GGA-PBEsol predicts that a (211)-oriented surface of HfGe (Pnma) has a work function of 3.96 eV.